crystal; symmetry; system; method; remark; result
BaTiO3 (perovskite, 8 f.u.) with Er-for-Ti substitution (×2) and O vacancy (×1); -; lowest arrangement found, stress-free, space group P1, pseudocubic axes a ≤ b ≤ c; PBEsol on r2SCAN+rVV10 geometries; not checked against measurements; "avg. Ti Born effective charge (BEC, aa component) 5.47 e; mean Ti BEC along b 5.47 e; average Born effective charge of Ti along the c axis 4.87 e; avg. O Born effective charge (BEC, aa component) -2.78 e; mean O BEC along b -2.79 e; average Born effective charge of O along the c axis -2.69 e"
β-Si3N4(0001) with 6.0 NH2 and 6.0 NH per nm²; -; "band of the Si-N stretch of NH2 bonded to Si (mixed with the rock of CH3 bonded to Si; one mode per cell) at the reacting site after the step N-H* + SiMe3Cl → N-SiMe3* + HCl, 1.5 nm² cell"; rev-vdW-DF2; the product may have lower forms; bond length averaged over the stretching bonds 1.735 Å
GaN; -; F(i)–Ge(Ga) complex, charge +1, spin 1/2, about C1 symmetry, nucleus: Ge with 4 N at 1.89 to 1.91 Å, part of the defect, 4.11 Å from the atom with the most spin; r2SCAN on HSE06 geometries; this charge is never the stable one; "⁷³Ge quadrupolar coupling constant -12.7 MHz; site spin magnetisation (Voronoi-cell integration) 0.000 electrons"
AlN; -; Hf(Al) defect, net spin 0 μB at charge +1 and 1 μB at charge 0; r²SCAN; this method missed its lab check; "transition level ε(+/0) measured from the VBM 4.34 eV; transition level ε(+/0) measured down from the CBM 0.57 eV"
atomic F adsorbed on Al-terminated D023-ZrAl3(110); -; -; detailed balance with unit sticking on RPBE//rev-vdW-DF2; the same calculation in rev-vdW-DF2 missed its lab check on binding energies; "log10 of the thermal desorption rate constant k_des in s⁻¹ at 200 °C -41.2; log10 of the thermal desorption rate constant k_des in s⁻¹ at 300 °C -31.5; log10 of the thermal desorption rate constant k_des in s⁻¹ at 400 °C -24.6"
ZnO; -; Re(Zn) defect, charge +2, spin 3/2, about Cs symmetry, nucleus: Zn with 4 O at 1.94 to 1.99 Å, 3.55 Å from the atom with the most spin, mean of 2 alike; HSE; the isotropic part lacks core polarization; "smallest-magnitude principal value of the ⁶⁷Zn hyperfine tensor 7.12 MHz; intermediate-magnitude principal value of the ⁶⁷Zn hyperfine tensor 7.22 MHz; largest-magnitude principal value of the ⁶⁷Zn hyperfine tensor 8.69 MHz"
MoO2F2(a) → MoO2F(a) + F(a) on the Mo(110) surface with a preadsorbed zinc density of 14.3 atoms/nm²; -; 1.12 nm² cell; harmonic transition-state theory on r2SCAN+rVV10//rev-vdW-DF2; "the same calculation in rev-vdW-DF2 missed its lab check on clean surfaces' barriers; may be too fast, as any rise to the separated fragments isn't counted"; "decadic logarithm of the forward rate coefficient in s⁻¹ at 200 °C 7.4; decadic logarithm of the forward rate coefficient in s⁻¹ at 300 °C 8.5; decadic logarithm of the forward rate coefficient in s⁻¹ at 400 °C 9.3; reactive sticking coefficient at 300 °C (log10) 0.0"
InGaZnO4 quenched into the amorphous state at 3 K ps⁻¹; -; O atom (of those within 4 Å) whose 1s level changes most at an O vacancy (charge +2); LAK with a full core hole on r2SCAN geometries; "such values missed their lab check; a learned potential made the glass; some sites aren't minima in HSE06; some sites include a lasting rearrangement of the glass"; "centroid of the O K-edge X-ray absorption spectrum between 528 and 548 eV, broadened by 1 eV, aligned to the experimental peak of ZnO and averaged over the 4 sites where O is coordinated by 1 In, 1 Ga and 1 Zn 538.51 eV; centroid of the O K-edge X-ray absorption spectrum between 528 and 548 eV, broadened by 1 eV, aligned to the experimental peak of ZnO and averaged over the 4 sites where O is coordinated by 1 In, 1 Ga and 2 Zn 538.68 eV; O K-edge onset shift relative to the same atom without the defect, averaged over 38 sites -0.20 eV; defect-induced shift of the O K-edge XAS onset for the same atom (lowest of 38 sites) -1.60 eV; O K-edge absorption onset shift relative to the same atom without the defect, maximum over 38 sites 1.13 eV; standard deviation (1σ) of the O K-edge absorption onset shift over 38 sites 0.60 eV"
Al(NMe2)3 adsorbed on Si(111), with one H on each top Si atom; -; coverage 0.87 per nm², intact; RPBE-D3//r2SCAN+rVV10; "not checked against measurements; counts from the monomer, though the vapour can be largely dimers"; E_ad (negative values indicate attraction to the surface) -0.60 eV
amorphous InGaZnO_x (In/Ga/Zn molar ratio 1/2/1); -; "O atom (bonded to 3 In and 1 Ga; to 3 In without the defect; 2.99 Å from the defect) at interstitial H (charge -1; as H on metal; nearest metals Zn at 1.6 Å, Ga at 1.8 Å, Ga at 2.6 Å, Ga at 3.2 Å and In at 3.2 Å)"; r²SCAN; "not checked against measurements; a learned potential made the glass; usually not the lowest form at this charge; includes a lasting rearrangement of the glass; without the cell's charged background, about 0.2 eV higher per unit of positive charge; with the core hole its sign may differ"; "initial-state O 1s core-level shift (CLS) from the mean O binding energy in the defect-free film 0.11 eV; initial-state contribution to the O 1s binding energy shift, referenced to the same atom with no defect present 0.59 eV"
6-layer stack of BN in Ab Ca Bc Ca Ab Bc stacking; -; sites lettered from the bottom, anions in capitals; rev-vdW-DF2; not checked against measurements; "lattice constant (fixed at the monolayer value) 2.509 Å; electrostatic potential difference (vacuum above minus vacuum below) 141.8 mV; out-of-plane polarization P_2D (positive upward) 1.256 pC/m"
GaAs; -; H(i)–As(Ga) complex, net spin 1 μB at charge 0 and 0 μB at charge -1; DD-r2SCAN; one charge is never the lowest (negative U); "transition level ε(0/-) measured from the VBM 1.07 eV; transition level ε(0/-) measured down from the CBM 0.28 eV"
H/NiSi2(111) (adatom, Si-terminated surface, preadsorbed Ni at 15.6 nm⁻²); -; 1.15 nm² cell; rev-vdW-DF2; this method missed its lab check on clean surfaces; "E_form (ref. H2(g)) 0.03 eV; change in adsorption energy relative to the clean surface (positive = weaker binding) 0.31 eV"
aqueous-phase Ge–O bond scission in the cluster model Ge(GeH3)(OH)2–OGeH3 of native GeOx, etchant HF; -; 3 further explicit waters, etchant at 1 mol/L, an alternative to the lowest path found, associative path; r2SCAN-D4/SMD//B3LYP-D4; this method missed its lab check; ΔG‡(25 °C, largest rise from reactants or any earlier minimum) 48.8 kJ mol⁻¹
the reaction Hf(NH2)CpCl2* → Hf(NH2)CpCl* + Cl* on Hf/N-terminated HfN(100); -; -; harmonic transition-state theory on r2SCAN+rVV10//rev-vdW-DF2; "the same calculation in rev-vdW-DF2 missed its lab check on barriers; a lower minimum than the products' lies just after the saddle"; common logarithm of the rate constant of the back reaction in s⁻¹ per site, at 300 °C and unit coverages 9.2
interstitial C at the Σ3 (112)[1-10] symmetric tilt grain boundary in fluorite CoSi2; -; one solute atom per 1.04 nm²; r²SCAN; "not checked against measurements; it's nearly two separate defects in one place; the fracture surfaces are metastable"; free-surface segregation energy from its most stable form, which pushes one Co off its site into an interstice, in bulk CoSi2 (negative if bound) (solute at its most stable site on either fracture surface) -1.85 eV
I* on Si-terminated tetragonal WSi2(112) pre-covered with 6.4 I nm⁻²; -; 1.24 nm² cell; rev-vdW-DF2; the surface itself rearranges; "d_min(I–Si), adsorbate I to surface Si 2.56 Å; d_min(I–W), adsorbate I to surface W 2.83 Å"
ferroelectric Pca2_1 Hf0.5Zr0.5O2(001) film sandwiched between Ti-terminated TiN(111) electrodes under short-circuit conditions; -; 8 cation planes thick, ordered alloy, rock-salt TiN strained to fit the film, abrupt single-domain model, polarization counted from cubic fluorite, with 1/2 N added for each outermost cation at its top interface, at the top electrode; RPBE on r2SCAN+rVV10 geometries; "the same calculation in r2SCAN+rVV10 missed its lab check; a band edge is near the Fermi level in r2SCAN+rVV10, so carriers may spill into the film; electrons in the film probably pin an interface's barrier; includes any change in the interface's bonding"; ferroelectric modulation of the electron barrier height (polarisation away from minus towards the electrode) 0.86 eV
Sr- and Ta-codoped o-Hf0.5Zr0.5O2 (Pca2₁), Sr at 6.25% and Ta at 12.5% of the cation sublattice; -; stress-free, one quasi-random Hf13Zr13Ta4Sr2O64 cell, lowest unconstrained path found for polarization reversal in 32 formula units; r2SCAN+rVV10; not checked against measurements; switching barrier E_b 27.2 meV per formula unit
hydroxylated m-HfO2(-111) surface (OH coverage: 2.3 nm⁻² terminal, 2.3 nm⁻² bridging); -; band of the Hf-O stretch of OH bonded to Al and Hf (one mode per cell) at the reacting site after the step O-H* + AlEt3 → O-AlEt2* + C2H6, 1.3 nm² cell; GGA-PBEsol; the product may have lower forms; bond length averaged over the stretching bonds 2.150 Å
the aqueous cleavage of the Ge-O bond of Ge(SiH3)3-OH (a cluster model of SiGe) by H2O2 (keeping its O-O bond); -; 3 further explicit waters, etchant at 1 mol/L, direct path with no adduct; ωB97M-V/SMD//B3LYP-D4; this method missed its lab check; "gas-phase electronic component of the free-energy barrier at 25 °C 8.6 kJ mol⁻¹; continuum solvation contribution to the Gibbs energy of activation at 25 °C 36.0 kJ mol⁻¹; ZPE contribution to ΔG‡ at 25 °C -2.9 kJ mol⁻¹; thermal enthalpy contribution to the Gibbs free energy of activation at 25 °C -4.6 kJ mol⁻¹; contribution of the entropy of activation to ΔG‡ at 25 °C (−TΔS‡) 63.8 kJ mol⁻¹"
Sc- and W-codoped o-ZrO2 (Pca2₁), Sc at 12.5% and W at 6.25% of the cation sublattice; -; stress-free, one quasi-random Zr26Sc4W2O64 cell, lowest unconstrained path found for polarization reversal in 32 formula units; HSE06 on r2SCAN+rVV10 geometries; not checked against measurements; switching barrier E_b 9.9 meV per formula unit
SiO2 on Si(001); -; "Si atom (bonded to 3 Si at 2.34 to 2.39 Å and 1 P at 2.35 Å; bonded to the added P; 2.4 Å into the Si from the interface) at P on Si's site with added H (charge +2; 2.7 Å into the Si from the interface) in a stack"; HSE; one small model of the interface; net charge on Si from ground-state IAO population analysis 0.02 e
cubic Y2O3; #206; Zr(Y)–Ge(Y) complex, charge 0, on the Y site with 6 O at 2.28 Å and the Y site with 6 O at 2.25 to 2.33 Å; r²SCAN; -; "mean Bader charge on 2 O atoms at 1.6 Å from the defect centre -1.38 e; Bader charge of one O atom 2.6 Å from the defect center -1.43 e; Bader charge of one Y atom 2.9 Å from the defect center 2.21 e; Bader charge of one O atom 3.0 Å from the defect center -1.45 e; Bader charge of one O atom 3.1 Å from the defect center -1.44 e; Bader charge of one O atom 3.3 Å from the defect center -1.42 e"